First-principles data

[r2SCAN+rVV10] H-covered In0.25Ga0.75N(0001)-2×2 with N adatoms, reaction Mg(C5H5)2(g) + H* → MgC5H5* + C5H6(g) (exchange with a surface group; the molecule's C atom bonds to the surface group's H atom, and the rest of the molecule stays on the surface) at a surface N adatom, 1.11 nm² cell (remark: one random arrangement of the alloy): zero-point energy correction to the activation energy from the adsorbed state = -0.12 eV, zero-point vibrational energy (ZPVE) correction to the TS energy, relative to the separated reactants = -0.12 eV, zero-point correction to E_ads before reaction = 0.01 eV, ZPE contribution to the overall reaction energy, with reactants and products both at infinite separation = -0.04 eV
[r2SCAN+rVV10] amorphous SiO2 with 4.1 OH per nm², etch step (*O)3SiCl + HF(g) → (*O)2SiClF + *OH (HF breaking the Si-O back bond), at the Si that starts bonded to O at 1.61, O at 1.63, O at 1.64 and Cl at 2.01 Å, whose 1.64 Å bond breaks, 1.45 nm² cell (remark: one patch of a glass that a learned potential made; one site of one small amorphous model; the surface is metastable, as it has a lower form): ZPE correction to the activation energy from the adsorbed state = -0.08 eV, zero-point vibrational energy (ZPVE) contribution to the transition state energy relative to isolated reactants = 0.00 eV, ΔZPE for reactant adsorption = 0.08 eV, change in zero-point energy from the separated reactants to the product = 0.09 eV
[r2SCAN+rVV10] H-precovered GaN(0001), reaction site excepted, reaction H2(g) + CH3* → H* + CH4(g) (exchange with a surface group; the molecule's H atom bonds to the surface group's C atom, and the rest of the molecule stays on the surface) at a surface Ga atom, H on three top atoms in four, a neighbouring Ga bears H, 1.05 nm² cell: zero-point energy correction to the activation energy from the adsorbed state = 0.00 eV, zero-point vibrational energy (ZPVE) correction to the TS energy, relative to the separated reactants = 0.09 eV, zero-point correction to E_ads before reaction = 0.09 eV, ZPE contribution to the overall reaction energy, with reactants and products both at infinite separation = 0.16 eV
[r2SCAN+rVV10] buckled-dimer p(2×2) phase of the pristine Si(100) surface, etch step PF3(g) → F (on 1 Si) + PF2 (on 1 Si) (PF3 breaking its P-F bond), 1.18 nm² cell: ZPE correction to the activation energy from the adsorbed state = -0.05 eV, zero-point vibrational energy (ZPVE) contribution to the transition state energy relative to isolated reactants = 0.01 eV, ΔZPE for reactant adsorption = 0.06 eV, change in zero-point energy from the separated reactants to the product = 0.02 eV
[r2SCAN+rVV10] amorphous Si₃N₄ slab bearing 4.3 NH₂ and 4.3 NH per square nanometer of surface, etch step (*N)3SiF + HF(g) → (*N)2SiF2 + *NH (HF breaking the Si-N back bond), at the Si that starts bonded to F at 1.60, N at 1.73, N at 1.76 and N at 1.78 Å, whose 1.78 Å bond breaks, 1.16 nm² cell (remark: one patch of a glass that a learned potential made; one site of one small amorphous model; the surface is metastable, as it has a lower form): ZPE correction to the activation energy from the adsorbed state = -0.07 eV, zero-point vibrational energy (ZPVE) contribution to the transition state energy relative to isolated reactants = 0.00 eV, ΔZPE for reactant adsorption = 0.07 eV
[r2SCAN+rVV10] rutile-structured SnO₂ (110) surface without adsorbates, etch step CH3Cl(g) → CH3 (on 1 O) + Cl (on 1 Sn) (CH3Cl breaking its C-Cl bond), 1.29 nm² cell (remark: sensitive to the slab's thickness): ZPE correction to the activation energy from the adsorbed state = -0.01 eV, zero-point vibrational energy (ZPVE) contribution to the transition state energy relative to isolated reactants = 0.03 eV, ΔZPE for reactant adsorption = 0.04 eV, change in zero-point energy from the separated reactants to the product = 0.07 eV
[r2SCAN+rVV10] otherwise H-covered Si(001) with a (2×1) reconstruction, reaction SiH2Cl2(g) → SiHCl2* + H* (dissociative adsorption) at the two atoms of one dimer (bare Ge and bare Ge), 2.36 nm² cell: zero-point energy correction to the activation energy from the adsorbed state = -0.04 eV, zero-point vibrational energy (ZPVE) correction to the TS energy, relative to the separated reactants = -0.03 eV, zero-point correction to E_ads before reaction = 0.02 eV, zero-point vibrational energy (ZPVE) correction to the reaction energy of the product relative to the separated reactants = 0.01 eV
[r2SCAN+rVV10] F/H-terminated AlN(101̄0) (one F per surface Al, one H per surface N), etch step *AlF + *N + HF(g) + H2O(g) → *AlF-F + *N-H + H2O(g) (HF splitting its H-F bond over AlF and N, with H2O as the proton's relay), 0.93 nm² cell: ZPE correction to the activation energy from the adsorbed state = -0.06 eV, zero-point vibrational energy (ZPVE) contribution to the transition state energy relative to isolated reactants = 0.12 eV, zero-point energy correction to the co-adsorption energy of the two reactant molecules = 0.18 eV, zero-point vibrational energy (ZPVE) correction to the reaction energy, with reactants and products at infinite separation = 0.08 eV
[r2SCAN+rVV10] β-ZrF₄(100) slab, ligand transfer F* + AlCl2(CH3) → Cl* + AlFCl(CH3), which hands Cl to a top Zr atom (originally bonded to 6 F), 1.54 nm² cell: zero-point correction to the activation barrier from the adsorbed state = -0.01 eV, ZPE correction to E_TS (referenced to separated reactants) = 0.06 eV, ΔZPE of adsorption before reaction = 0.07 eV, ZPE(separated products) − ZPE(separated reactants) = 0.00 eV
[r2SCAN+rVV10] otherwise clean Si(001)-2×1 with one C atom occupying the closest equivalent top site that is not bonded to the site, reaction BH2* → BH* + H* (decomposition of an adsorbed fragment; the group's H moves to a surface Si atom that is three or more bonds from its site, and its B atom bonds to a surface Si atom that is bonded to its site) at the two atoms of one dimer (Si-BH2 and Si-H), 2.36 nm² cell (remark: the reference surface relaxed to a lower form; the surface rearranged as it relaxed): ZPE contribution to the activation energy = -0.10 eV, ΔE_ZPE of the reaction = -0.03 eV
[r2SCAN+rVV10] adsorbate-free Si(001)-(2×1) strained biaxially by −3.0% in the surface plane, reaction N (adatom) + Si (top layer) → N (top layer) + Si (adatom) (an adatom's exchange into the top layer), 2.22 nm² cell: ZPE contribution to the activation energy = -0.03 eV, ΔE_ZPE of the reaction = -0.01 eV
[r2SCAN+rVV10] a-HfO₂ surface, no adsorbates, etch step *OH + *OH → *O + H2O(g) (H2O forming from OH and a neighbouring OH; once the site has reacted with 2 HCl), 1.19 nm² cell (remark: one patch of a glass that a learned potential made; the initial surface may have a lower form): zero-point-energy contribution to the activation barrier = -0.05 eV, zero-point vibrational energy correction to the reaction energy, final state the separated products = -0.11 eV
[r2SCAN+rVV10] clean Si(001)-(2×1), reaction Sn (second layer) + Si (top layer) → Sn (top layer) + Si (second layer) (direct exchange between the top two layers; the two bonded atoms swap places directly, with no adatom or vacancy to help), 2.36 nm² cell (remark: a bare dimer is flat rather than buckled in some state): ZPE contribution to the activation energy = -0.04 eV, ΔE_ZPE of the reaction = 0.00 eV
[r2SCAN+rVV10] adsorbate-free Si(001)-(2×1) strained biaxially by +1.5% in the surface plane, reaction In (second layer) + Si (top layer) → In (top layer) + Si (second layer) (direct exchange between the top two layers; the two bonded atoms swap places directly, with no adatom or vacancy to help), 2.44 nm² cell: ZPE contribution to the activation energy = -0.04 eV, ΔE_ZPE of the reaction = 0.01 eV
[r2SCAN+rVV10] amorphous Ta₂O₅ with an areal OH density of 4.7 groups/nm², reaction O-Hf(C5H5)(NMe2)2* + H2O → O-Hf(C5H5)(NMe2)(OH)* + HNMe2 (co-reactant's ligand exchange; following O-H* + HfCp(NMe2)3 → O-Hf(C5H5)(NMe2)2* + HNMe2; the grafted Hf is bonded to one O of the surface), 1.27 nm² cell (remark: one patch of a glass that a learned potential made): zero-point energy correction to the activation energy from the adsorbed state = -0.07 eV, zero-point vibrational energy (ZPVE) correction to the TS energy, relative to the separated reactants = 0.05 eV, zero-point correction to E_ads before reaction = 0.12 eV
[r2SCAN+rVV10] clean InN(0001) with N adatoms, reaction 2 N (adatoms) → N2(g) (desorption of a group V dimer) at two adatoms in neighbouring hollows (bare N and bare N), not counting the cost of moving one adatom there from the 2×2 pattern, 1.30 nm² cell: ZPE contribution to the activation energy = -0.05 eV, change in zero-point energy on reaction to the separated products = -0.04 eV